Simulation summary

Q: What does transition-state theory on optB88-vdW//r²SCAN+rVV10 give for MoCl5 adsorbed on a full inhibitor layer of methanesulfonic acid (bound by MeSO3H + OH* → CH3SO3* + H2O; 3.4 per nm²), less one molecule per cell, on amorphous SiO2 film surface with an areal OH density of 4.1/nm² (1.45 nm² cell) (remark: not checked against measurements; one patch of a glass that a learned potential made; the slab has a lower form; with estimated vibrations)?
A: The activation energy for molecular desorption from the Arrhenius equation at 400 °C is 1.02 eV, the log10 of the molecular desorption rate constant in s⁻¹ at 250 °C is 8.3, the log10 of the molecular desorption rate constant in s⁻¹ at 400 °C is 10.6 and the log10 of the molecular desorption rate constant in s⁻¹ at 550 °C is 11.9.

Q: What does ωB97M-V/SMD//B3LYP-D4 with 12 explicit outer waters give for the aqueous species Zn(C7H6N2)(OH)(H2O)2⁺ (tetrahedral, singlet, ligand bound by 1 ring N, protonated at ring N; ligand, in any protonation state: benzimidazole)?
A: The summed IAO partial charge of the outer waters is 0.18 e.

Q: What does ωB97X-D3(BJ) give for gaseous Se(CF3)Cl⁻ (doublet, anion of: chloro(trifluoromethyl)selenium)?
A: The charge on the Se atom from Hirshfeld population analysis (HPA) is -0.22 e, the Hirshfeld charge q(CF₃) is -0.25 e, the charge on the Cl atom from Hirshfeld population analysis (HPA) is -0.53 e, the spin population (Hirshfeld) of the selenium atom is 0.59, the trifluoromethyl ligand spin population (Hirshfeld analysis) is 0.04 and the spin population (Hirshfeld) of the chlorine atom is 0.36.

Q: What does r²SCAN+rVV10 give for the reaction Si-C + NH3 → Si-NH2 + H-C of one molecule with one Si-C bond in organosilicate glass (SiCOH) with CH2 as a quarter of its bridges (modelled as Si32C16O48H32) (at one 1.86 Å bond picked for a low transition state, with the attacked Si bonded to 2 O and 2 C, and the leaving C to 2 H and 2 Si at angles of 105°, 106° and 126° to the bond, in the product) (remark: the glass is a bond-switching model)?
A: The QTAIM charge of the attacked Si center is 3.12 e, the net atomic charge of the leaving C from Bader analysis is -0.72 e, the Bader charge on the N atom of the molecule is -1.65 e and the net Bader charge on the transferring H is 0.04 e.

Q: What does ωB97M-V//ωB97X-D3(BJ) give for the AlH3⁻/AlH3(thf) DEA channel (gas phase, intact THF as the neutral fragment) (thf: tetrahydrofuran) (remark: not checked against measurements)?
A: The Eth (thermochemical, 0 K) is 0.80 eV.

Q: What does HSE06 on r²SCAN geometries give for an In atom (bonded to 7 O; to 6 O without the defect; 3.34 Å from the defect) at interstitial H (charge -1; as a hydroxyl; nearest metals In at 2.6 Å, In at 2.7 Å, In at 2.7 Å, In at 2.8 Å and In at 2.9 Å) in amorphous In-Ga-Zn oxide (In:Ga:Zn = 10:1:1) (remark: such values missed their lab check, which had only other elements; a learned potential made the glass; it may ionize in a larger cell; metals trap two of the electrons, and in HSE06 such forms are almost never as stable as charge +1)?
A: The ¹¹⁵In nuclear quadrupole coupling constant (C_Q) is 143 MHz.

Task: estimate the r²SCAN+rVV10 result for lone Fe atom on a substrate-free pristine GaS single layer (where it lands, in a periodic sheet of 64 atoms).
Answer: E_HOMO vs. vacuum level on the side with the atom -4.15 eV and energy of the lowest unoccupied state referenced to the atom-side vacuum level -3.66 eV

Task: estimate the transition-state theory on optB88-vdW//r²SCAN+rVV10 (no better than guessing on published processes) result for the initial uptake of MoO2Cl2 after the inhibitor (dimethylamino)trimethylsilane (100 Pa; a layer with a one-molecule gap in each cell wherever it stays) on W(110) (clean) vs. a-HfO2 (6.7 OH nm⁻²) (precursor at 10 Pa) (remark: r2SCAN+rVV10 missed its lab check on sticking probabilities; first steps on ideal surfaces, not a film's selectivity; one patch of a glass that a learned potential made; this approach missed its lab check on selectivity; uptake on W(110) may be too high).
Answer: log10 of the W(110)/HfO2 uptake rate ratio at 250 °C 0.0

Q: What does LDA on r²SCAN+rVV10 geometries give for a freestanding (111)-oriented nonpolar Pbcn ZrO2 thin film with a thickness of 5 cation layers (indexed on a 5.0 × 5.6 × 5.2 Å cell, in-plane lattice relaxed, with areas as cut, bare) (remark: not checked against measurements; the Pbcn crystal isn't quite a minimum; the film left that phase as it relaxed, and what it became depends on the search)?
A: The surface excess energy per unit area relative to the parent crystal, averaged over both sides is 0.518 J m⁻², the E − E(bulk monoclinic P21/c) is 354.0 meV per cation and the absolute vacuum-level difference between the two surfaces is 0.00 eV.

Task: estimate the DFT-PBEsol result for wurtzite GaN co-doped with Be (8.33% of cation sites) and Ti (8.33% of cation sites) (stress-free, one quasi-random Ga40Be4Ti4N48 cell) (remark: not checked against measurements).
Answer: a 3.165 angstrom and unit-cell edge c 5.131 angstrom

Q: What does DFT-PBEsol give for the band of the Si-H stretch of SiH bonded to three Si (2 modes per cell) at the reacting site before the step SiH2Cl2(g) → SiHCl2* + H* (at two neighbouring top atoms (bare Si and bare Si)) on otherwise H-covered Si(111) (1.2 nm² cell)?
A: The average bond length for the stretching mode is 1.508 angstrom.

Q: What does rev-vdW-DF2 give for the dissociation of Al(N(CH3)2)3Br* into Al(N(CH3)2)2Br* and N(CH3)2* on Al-terminated Al3Ti(110) (remark: this method missed its lab check)?
A: The forward activation barrier from the adsorbed reactant is 0.45 eV.

Task: estimate the r²SCAN on r²SCAN+rVV10 geometries result for an M-phase (P21/c) HfO2 (-111) film with 6 layers of metal ions and vacuum on both sides (bare, doped with 1 Ce for Hf per 44 Å² cell, dopants in the second cation layer) (remark: the same calculation in r2SCAN+rVV10 missed its lab check).
Answer: segregation energy from the film's middle (negative if favorable) -0.040 eV per Ce

Q: What does scalar-relativistic r²SCAN give for the Fe–Mo pair (neutral atoms, isolated) (lowest electronic state found)?
A: The energy spacing of the two most stable electronic configurations identified at an interatomic distance of 1.2 Å is 0.13 eV, the energy spacing of the two most stable electronic configurations identified at an interatomic distance of 1.3 Å is 0.43 eV, the energy spacing of the two most stable electronic configurations identified at an interatomic distance of 1.4 Å is 0.57 eV, the energy spacing of the two most stable electronic configurations identified at an interatomic distance of 1.5 Å is 0.63 eV, the energy spacing of the two most stable electronic configurations identified at an interatomic distance of 1.6 Å is 0.59 eV and the energy spacing of the two most stable electronic configurations identified at an interatomic distance of 1.8 Å is 0.17 eV.

Q: What does HSE06-D3(BJ)//r²SCAN+rVV10 give for the reaction GeH2(g) → GeH2* (addition to dangling bonds; the Ge atom bridges the two sites) at neighbouring atoms of two dimers in one row (bare Ge and bare Ge) on 2×1 reconstruction of the clean Si(001) surface (2.36 nm² cell) (remark: not checked against measurements; a state with two lone dangling bonds may have a lower, spin-polarized form)?
A: The product energy referenced to the separated reactants is -2.65 eV.

Q: What does LAK on r²SCAN geometries give for a Zn atom (neighbours O at 1.88, 1.98, 1.98 and 2.05 Å; H at 1.75 Å; nearest metal In at 2.91 Å; 1.75 Å from the defect) at interstitial H (charge 0; as H on metal; nearest metals Zn at 1.7 Å, In at 2.1 Å, In at 3.0 Å, In at 3.1 Å and In at 3.2 Å) in amorphous indium-zinc oxide (5:1 In:Zn) (remark: a learned potential made the glass; the structure isn't a minimum in HSE06; the isotropic part lacks core polarization; this form is never the stable one in HSE06)?
A: The Fermi contact term a_iso for ⁶⁷Zn is -71.1 MHz, the ⁶⁷Zn hyperfine coupling Axx (smallest-magnitude principal value) is -55.8 MHz, the principal value of A(⁶⁷Zn) with the second-largest magnitude is -63.6 MHz and the ⁶⁷Zn HFC tensor principal value of greatest magnitude is -94.0 MHz.